DFT results

Crystal, Space group, Method, Result
Cl7 S1 V3, Cm, r2SCAN+U+rVV10 shifted to the HSE06 gap, refractive index at long wavelengths 2.10; electronic permittivity 4.41; refractive index at 589 nm 2.23; birefringence at long wavelengths 0.217; birefringence at 589 nm 0.330; onset of direct absorption at 1 per μm 2.58 eV
Mg1 Sb4 Se7, P-3m1, r2SCAN+rVV10 shifted to the HSE06 gap, refractive index at long wavelengths 4.29; electronic permittivity 18.4; refractive index at 589 nm 5.27; birefringence at long wavelengths 0.259; birefringence at 589 nm 1.050; onset of direct absorption at 1 per μm 0.93 eV
C4H5ON2I, P-1, r2SCAN+rVV10 shifted to the HSE06 gap, refractive index at long wavelengths 1.78; electronic permittivity 3.17; refractive index at 589 nm 1.82; birefringence at long wavelengths 0.345; birefringence at 589 nm 0.377; Abbe number 31
Cs5NbO4F2, Amm2, r2SCAN+rVV10 shifted to the HSE06 gap, refractive index at long wavelengths 1.67; electronic permittivity 2.80; refractive index at 589 nm 1.70; birefringence at long wavelengths 0.007; birefringence at 589 nm 0.008; Abbe number 47
Cd1 Cl6 In1 Rb1, P312, r2SCAN+rVV10 shifted to the HSE06 gap, refractive index at long wavelengths 1.69; electronic permittivity 2.85; refractive index at 589 nm 1.71; birefringence at long wavelengths 0.011; birefringence at 589 nm 0.013; Abbe number 39
Ge2 K1 O6 Y1, C2/c, r2SCAN shifted to the HSE06 gap, refractive index at long wavelengths 1.72; electronic permittivity 2.96; refractive index at 589 nm 1.74; birefringence at long wavelengths 0.036; birefringence at 589 nm 0.038; Abbe number 52
Rb6MgS4, P63mc, r2SCAN+rVV10 shifted to the HSE06 gap, refractive index at long wavelengths 1.83; electronic permittivity 3.36; refractive index at 589 nm 1.90; birefringence at long wavelengths 0.002; birefringence at 589 nm 0.003; Abbe number 15
CeU2O7, C2/m, r2SCAN+U shifted to the HSE06 gap, refractive index at long wavelengths 2.41; electronic permittivity 5.80; refractive index at 589 nm 2.96; birefringence at long wavelengths 0.202; birefringence at 589 nm 0.664; onset of direct absorption at 1 per μm 2.03 eV